| crystal | space group | system | method | remark | result |
|---|---|---|---|---|---|
| ordered Ge1.5Si1.5N4 | C2 | - | MACE-MPA-0 (machine-learned potential) | - | G_VRH 116.8 GPa; VRH-averaged elastic modulus E 295.6 GPa |
| TaS2 | R-3m | sheet, 4 layers | PBE+D3(BJ) | - | mean nearest-neighbour distance 2.467 angstrom; thickness t measured between outermost atomic centres 20.76 angstrom; average interlayer spacing 5.888 angstrom |
| (110) LiBiI4 surface | Imma | d_slab = 12.5 Å | HSE06 | - | CBM depth below vacuum 4.2 eV |
| CoPd | R-3m | (11-20) surface, 5.4 Å film | LDA | - | work function Φ 4.8 eV |
| (11-20) Tl3AsSe3 surface | R3m | d_slab = 14.6 Å | revPBE | doubtful: it includes the strain energy of another functional's geometry | E_surf 0.0 J m⁻² |
| GeSi3O8 | Cmmm | P substituting for O (site 1 of 3), 1 in 16 | LDA | - | computed highest occupied to lowest unoccupied eigenvalue gap 0.342 eV |
| BiInSe2Te | R3m | freestanding sheet, 1 layer thick | PBEsol | doubtful | CBM depth below vacuum 4.9 eV |
| ilmenite-type MnGeO3 | R-3 | - | LDA | - | computed maximum bandgap in the neighbourhood of the Fermi energy 1.057 eV; computed highest occupied to lowest unoccupied eigenvalue gap 1.057 eV |